Calculations on MgYAg6 (C2/m) with DFT-r2SCAN yield an energy of formation of -0.17 eV per atom. With DFT-r2SCAN, we obtain for Rb2AcOsO6 (Fm-3m) an energy of formation of -2.04 eV per atom. Calculations on ScIrBi (F-43m) with vdW-DF-cx (remark: doubtful: it includes the strain energy of another functional's geometry) yield an energy of formation of -0.58 eV per atom. With DFT-HSE06, we obtain for Fe4Ir4Mn4Al3Ga (P-43m) (remark: doubtful) an energy of formation of -0.44 eV per atom. With DFT (LDA), we obtain for RbZnI3 (C2/m) (remark: doubtful: it includes the strain energy of another functional's geometry) an energy of formation of -1.29 eV per atom. Calculations on MgPt4Pd4 (I4/mmm) with DFT (LDA) (remark: doubtful: it includes the strain energy of another functional's geometry) yield an energy of formation of -0.27 eV per atom. With DFT-PBEsol, we obtain for Ti8In2N4SeS (Imm2) an energy of formation of -1.43 eV per atom. With DFT-HSE06, we obtain for Ni6Au2Sn9Pb3 (Pm) (remark: doubtful: it includes the strain energy of another functional's geometry) an energy of formation of -0.14 eV per atom. With SevenNet-l3i5 (machine-learned potential), we obtain for Co2Pt3Ni (P4/mmm) an energy of formation of -0.11 eV per atom. Calculations on Pt3In (I4/mmm) with DFT-r2SCAN yield an energy of formation of -0.36 eV per atom. With DFT-r2SCAN, we obtain for YScTe (P4/nmm) an energy of formation of -1.03 eV per atom. Calculations on ordered InP0.5Sb0.5 (Ima2) with DFT-PBEsol yield an energy of formation of -0.09 eV per atom. With DFT-HSE06, we obtain for LuAu4 (I4/m) (remark: doubtful: it includes the strain energy of another functional's geometry) an energy of formation of -0.60 eV per atom. With r2SCAN+rVV10, we obtain for Fr2Na3Br5 (C2/m) (remark: doubtful: it includes the strain energy of another functional's geometry) an energy of formation of -1.99 eV per atom. With DFT-r2SCAN, we obtain for Hg2SeTe (Pmn21) an energy of formation of -0.21 eV per atom. Calculations on In3Se (R-3m) with DFT (LDA) (remark: doubtful: it includes the strain energy of another functional's geometry) yield an energy of formation of -0.20 eV per atom. With rVV10, we obtain for Zr3TaS8 (R-3m) an energy of formation of -1.54 eV per atom. Calculations on Sc3CoAg2 (Cmmm) with DFT-r2SCAN yield an energy of formation of -0.25 eV per atom. With PET-OMAD-S+D3(BJ) (machine-learned potential), we obtain for Cd2Zn3S2Se3 (Imm2) an energy of formation of -0.63 eV per atom. Calculations on Y9Zn2Ga (Cmmm) with SG4 yield an energy of formation of -0.21 eV per atom. Calculations on Ba2Ag (P-3m1) with SevenNet-l3i5 (machine-learned potential) yield an energy of formation of -0.21 eV per atom. Calculations on Au2SnBi (Pmmn) with r2SCAN+SOC (remark: doubtful: it includes the strain energy of another functional's geometry) yield an energy of formation of -0.06 eV per atom. With DFT-r2SCAN, we obtain for NaAg11Sb4O16 (P2) an energy of formation of -0.86 eV per atom. Calculations on Rb2PdP2 (Cmcm) with DFT-HSE06 (remark: doubtful: it includes the strain energy of another functional's geometry) yield an energy of formation of -0.62 eV per atom. Calculations on Re2WNi12 (I4/m) with MACE-MPA-0 (machine-learned potential) yield an energy of formation of -0.07 eV per atom. Calculations on a sheet of LuScS2Br2 (Pmm2) (1 layer) with MS-B86bl (remark: doubtful: it includes the strain energy of another functional's geometry) yield an energy of formation of -1.93 eV per atom. Calculations on Hf2Ta3Nb3C8 (C2/m) with DFT-PBEsol yield an energy of formation of -0.76 eV per atom. Calculations on HfTa2NbN4 (P3m1) with DFT-PBEsol yield an energy of formation of -1.41 eV per atom. With DFT-r2SCAN, we obtain for Ta2Nb2V3C7 (R-3m) an energy of formation of -0.62 eV per atom. Calculations on LaPd3In2 (P6_3/mmc) with BEEF-vdW (remark: doubtful: it includes the strain energy of another functional's geometry) yield an energy of formation of -0.68 eV per atom. Calculations on MoRh4 (I4/m) with r2SCAN-L (remark: doubtful: it includes the strain energy of another functional's geometry) yield an energy of formation of -0.12 eV per atom. With DFT-PBEsol, we obtain for Sm2CN2O2 (P-3m1) an energy of formation of -1.92 eV per atom.